Simulation summary

r2SCAN gives Sn3Pt4PdLa2 (P-4m2) an imaginary part of the dielectric constant due to interband transitions at 0.5 eV of 54, an imaginary part of the dielectric constant due to interband transitions at 0.75 eV of 35, an imaginary part of the dielectric constant due to interband transitions at 1 eV of 28, an imaginary part of the dielectric constant due to interband transitions at 1.25 eV of 23, an imaginary part of the dielectric constant due to interband transitions at 1.5 eV of 16 and an imaginary part of the dielectric constant due to interband transitions at 2 eV of 14.
r2SCAN gives IrTiZr (Pnma) a volume per atom of 18 Å3/atom.